According to HSEsol, rhombohedral CdPtF₆ (R-3) (on the lattice of ZnPtF6) has a computed smallest direct gap of 4.385 eV.
At the mBJ level, orthorhombic ordered In₀.₅Ga₀.₅S (I222) shows a hole mass (harmonic mean over directions) of 0.603 m_e.
According to PBE+D3(BJ), hexagonal ScNbN₂I₂ (P-6m2) (-1% uniaxial strain along [0001]) has a mean transverse strain of 0.134 %.
At the PBEsol level, tetragonal Ni₃Al₅ (P4/mmm) (remark: doubtful: the k-mesh, or the interpolation on it, may be too coarse) shows a density of states within about 0.2 eV of the Fermi level of 0.277 states/eV per atom.
At the r²SCAN+rVV10 level, Sr2TiNbO6 (P4/mmm) (remark: doubtful: it includes the strain energy of another functional's geometry) shows a formation energy of -3.40 eV/atom.
At the PET-OMat-S (machine-learned potential) level, Cu3FeSi4 (R3) shows a volume of 12.4 Å³/atom.
At the PBE level, rhombohedral Mg₂TiSiO₆ (R3) (+2% uniaxial strain along [0001]) shows a mean transverse strain of -0.297 %.
At the HSE06@PBE level, rhombohedral BiAlO₃ (R-3c) shows a computed band gap of 3.58 eV.